Task: estimate the HSE06+SOC result for monoclinic Ga2Te2Se (space group Cc, monoclinic).
Answer: undoped Seebeck coefficient at 900 K in the density-of-states scattering model -286 uV/K

Q: What does DFT (r2SCAN) give for tetragonal ordered Rb0.25Na0.75Li3SiO4 (space group I4/m, tetragonal) (for T = 600 K)?
A: The κ_ph is 1.8 W/(m K), the monoisotopic lattice thermal conductivity is 1.8 W/(m K), the κ_lat (grain size 100 nm) is 1.6 W/(m K), the lattice thermal diffusivity (D_lat) is 0.49 mm²/s, the isochoric volumetric heat capacity is 3.62 MJ/(m³ K) and the anharmonic phonon line width in % of frequency (heat-capacity-weighted average) is 7.6.